DFT results

At the r²SCAN+D3(BJ) level, YHBrI [P-3m1] shows a CBM effective mass of 0.95 m_e.

According to r²SCAN, epsilon-NbN has a DOS within ~0.2 eV of EF of 0.627 states/eV per atom.

According to AK13, InYAl₂N₄ [P3m1] has a CBM effective mass of 0.36 m_e.

According to HSE, Co₂NiSn [P4/mmm] (remark: doubtful: it relaxed to a cell whose proportions differ from the given one's by over 8%) has a DOS within ~0.2 eV of EF of 0.288 states/eV per atom, a degree of spin polarisation around EF of 8.45 %, a shear modulus (VRH average) of 37.64 GPa, a Hill Young's modulus EH of 103.5 GPa, an elastic constant C11 of 177.9 GPa and an elastic constant C12 of 168.6 GPa.

At the GGA-PBEsol level, Sc₃Y₂Ga₂N₇ [R3m] (+2.4% biaxial strain in the (0001) plane) shows a harmonic mean of the directional hole effective masses of 0.506 m_e, a strain energy Es of 17.10 meV atom⁻¹ and a ⟨σ∥⟩ (tension positive) of 9.686 GPa.

According to GGA-PBEsol, Sc₅Fe₄Cu [P4/mmm] has a V/N of 15.0 Å³ per atom.

At the r²SCAN level, Pb₄SnS₃Se₂ [I4/mmm] (+3.6% biaxial strain in the (110) plane) shows a computed smallest direct gap of 0.539 eV.

At the DFT-LDA level, Sc5Ge3 [P63/mcm] (-1.5% biaxial strain in the (0001) plane) (remark: doubtful: the average over energy may be far from the value at the Fermi level itself, and can even change the other way) shows a DOS within ~0.4 eV of EF of 0.675 states/eV per atom.